First-principles data

At the rev-vdW-DF2 level, Cl on tetragonal WSi2(112), Si-terminated and precovered with 4.0 N(CH3)2 fragments/nm² (1.24 nm² surface supercell) shows a shortest bond from adsorbate Cl to surface Si of 2.15 Å.